First-principles data

HSE06-D3(BJ)//r2SCAN+rVV10 gives the reaction O-W(NtBu)2(NMe2)* + H2O + H2O → O-W(NtBu)2(OH)* + HNMe2 + H2O (co-reactant's ligand exchange; following O-H* + W(NtBu)2(NMe2)2 → O-W(NtBu)2(NMe2)* + HNMe2; the grafted W is bonded to one O of the surface) on α-cristobalite SiO2(101) surface with 4.9 single silanol groups/nm² (1.63 nm² surface cell) a calculated gap of the thin slab with its surface states (before the step) of 5.08 eV, a highest occupied level of the slab (before the step, relative to vacuum) of -6.15 eV, a lowest unoccupied level of the slab (before the step, relative to vacuum) of -1.07 eV, a calculated gap of the thin slab with its surface states (at the transition state) of 4.50 eV, a calculated gap of the thin slab with its surface states (after the step, with any gaseous product gone) of 5.30 eV and a highest occupied level of the slab (after the step, with any gaseous product gone, relative to vacuum) of -6.84 eV. HSE06-D3(BJ)//r2SCAN+rVV10 predicts that the etch step (*Si)(*SiF)2SiF + F2(g) → (*Si)(*SiF)SiF2 + *SiF2 (F2 breaking the Si-Si chain bond) on F/Si(110) at a coverage of one F on every top-layer Si atom (1.25 nm² supercell) (remark: its k-points omit Γ, so the gap may be too wide; the molecule's second half may instead land elsewhere or escape) has a calculated gap of the thin slab with its surface states (with the products adsorbed) of 2.45 eV.